SnGeSiN4 [No. 6] (-1.2% (100) biaxial strain) was studied in DFT (PBE), where its electron effective mass m* equals 0.31 m_e.
Within r2SCAN+rVV10, WMo3O12 [Pm] (+2.4% uniaxial strain along [100]) is found to have an electron effective mass m* of 1.17 m_e.
Within DFT (PBE), Ga4AlP5 [Imm2] (-3.6% biaxial strain in the (001) plane, other dimensions held) (remark: doubtful: differences from other cells or methods may come from unequal k-meshes, smearings or other settings) is found to have an electron effective mass m* of 0.31 m_e.
Within DFT (PBE), AlGa3P3As [No. 8] is found to have an electron effective mass m* of 0.12 m_e.
Within SCAN, HfZrO4 [R-3m] (at 4.5 GPa) is found to have an electron effective mass m* of 0.91 m_e.
TiSnMg2O6 [No. 123] was studied in DFT (PBEsol), where its electron effective mass m* equals 0.29 m_e.
A sheet of SnSe2 (+3% biaxial strain in its plane) was studied in DFT (PBE), where its electron effective mass m* equals 0.36 m_e.
Within SCAN, Mg4SnSiO8 [F-43m] is found to have an electron effective mass m* of 0.36 m_e.
Within DFT (PBE), a 2D form of GeSb2STe3 is found to have an electron effective mass m* of 0.10 m_e.
Within DFT-LDA, ordered GeS0.25Se0.75 [No. 6] (-1.6% (001) biaxial strain) (remark: doubtful: the k-points may have missed a band edge, or a crossing of bands) is found to have an electron effective mass m* of 0.21 m_e.
Within DFT (PBE), GaIn2YO6 [No. 146] is found to have an electron effective mass m* of 0.25 m_e.
YLuO3 [No. 156] was studied in optB88-vdW (remark: doubtful), where its electron effective mass m* equals 0.50 m_e.
indium trifluoride (InF3) [No. 221] was studied in r2SCAN meta-GGA, where its electron effective mass m* equals 0.43 m_e.
Within optB88-vdW, ordered MoS0.5Se1.5 [No. 31] (-2.4% biaxial strain in (001), no Poisson relaxation) (remark: doubtful) is found to have an electron effective mass m* of 0.50 m_e.
Within r2SCAN meta-GGA, LaBaLiTeO6 [No. 216] (pressurized to 4 GPa) (remark: doubtful) is found to have an electron effective mass m* of 2.17 m_e.
Within DFT (PBEsol), ordered Zn0.75Hg0.25Se [No. 6] (-1% (010) biaxial strain) is found to have an electron effective mass m* of 0.06 m_e.